Task: estimate the r²SCAN+D3(BJ) result for ordered Ta<sub>0.5</sub>Nb<sub>0.5</sub>SeTe (P3m1, No. 156) (remark: doubtful: the average over energy may be far from the value at the Fermi level itself, and can even change the other way).
Answer: average DOS within approximately ±0.4 eV of the Fermi level 0.689 states/eV per atom

Task: estimate the PBEsol result for ordered CdMg<sub>0.5</sub>Zn<sub>0.5</sub>AsI (Pm, No. 6) (2/2 superlattice).
Answer: calculated energy band gap 0.00 eV

Task: estimate the rev-vdW-DF2 result for a sheet of Ta2SiS2.
Answer: work function 5.29 eV

Task: estimate the MACE-MPA-0 (machine-learned potential) result for In2Al2PNSb2 (P3m1) (1 + 1 superlattice).
Answer: c<sub>44</sub> 19.23 GPa, Poisson's ratio ν<sub>H</sub> in the Hill approximation 0.341, longitudinal wave velocity of the polycrystalline aggregate 4.343 km/s, polycrystalline transverse sound velocity 2.132 km/s and Debye temperature from elastic constants 242.4 K

Q: What does GW (G0W0@PBE) give for ordered GeS<sub>0.5</sub>Te<sub>0.5</sub> (Cm, No. 8)?
A: The calculated energy band gap is 0.54 eV.

Q: What does PBEsol give for PdPtSi<sub>4</sub>Zr<sub>2</sub> (Pm, No. 6) (1/1 superlattice)?
A: The average distance d<sub>avg</sub> from Pt to the 7 nearest atoms is 2.567 Å and the average distance d<sub>avg</sub> from Pd to the 7 nearest atoms is 2.562 Å.

Q: What does PBEsol give for Na2Ag2TeSe (P4/nmm) (2 + 2 superlattice)?
A: The cell volume per atom is 23.0 Å3/atom.

Q: What does PBE give for Ge<sub>2</sub>In<sub>3</sub>Mg<sub>3</sub> (Pm, No. 6)?
A: The average DOS within approximately ±0.4 eV of the Fermi level is 0.380 states/eV per atom.